DFT results

Q: What does r2SCAN give for Ho2Ni12As7 [P-6]?
A: The volume is 13.5 Å³ per atom.

Q: What does r2SCAN+U give for Tl2PuO2Cl4 [C2/m]?
A: The site moments (Pu) is 1.63 μB and the site moments (O) is -0.11 μB.

Q: What does r2SCAN+rVV10 give for Rb2Tl2Te2S [#12]?
A: The reflectance (450 nm) is 24 %, the reflectance (550 nm) is 28 %, the reflectance (633 nm) is 49 % and the reflectance (650 nm) is 50 %.

Task: estimate the r2SCAN result for CoIr2Pt [P4mm].
Answer: net magnetic moment 0.00 μB per atom